First-principles data

AuSb4 [R-3m]; r²SCAN; magnetization M: 0.0 μB per atom